Computed values

r2SCAN+rVV10 run on borosilicate glass with an atomic ratio B:Si = 4:15 (modeled as Si30B8O72), reaction B-O + H2 → B-H + H-O of one molecule with one B-O bond, reacting bond B–O, d = 1.37 Å, one site picked for a low TS, attacked B: 3 O neighbours, leaving O: 1 B, 1 Si neighbours at 125° to the bond, initial state with the molecule next to it (remark: the glass is a bond-switching model) finished: r(B_attacked–O_leaving) = 1.37 Å, B···H separation of the attacked centre and the guest molecule's attacking atom = 2.93 Å, distance between the attacking H of the molecule and the transferred H = 0.74 Å, d(O_leaving–H_transferred) = 3.15 Å